DFT results

formula  system  theory  length of the new Ge-F bond in the product [Å]  length of the new Ge-H bond in the product [Å]
hydrogen-passivated Ge(100)-2×1 surface with one hydrogen atom on each dimer atom  etch step (*Ge)2GeF2 + HF(g) + NH3(g) → (*Ge)GeF3 + *GeH + NH3(g) (HF breaking the Ge-Ge back bond, with NH3 as the proton's relay; once the site has reacted with 1 HF), periodic slab with a lateral area of 1.28 nm²  r2SCAN+rVV10  1.75  1.55